First-principles data

crystal, space group, theory, "theoretical band gap on the k-point mesh, which may exceed the true gap (0 if below 0.1 eV) [eV]"
Sr3MnPtO6, "R-3c, no. 167", r2SCAN, 2.12
Ba4CaCr5O15, "P4/m, no. 83", PBE+U, 0.00
Lu2CoMnO6, P21/c, r2SCAN, 1.13
Sr4Ni6MoO16, "Fmm2, no. 42", PBE+U, 1.80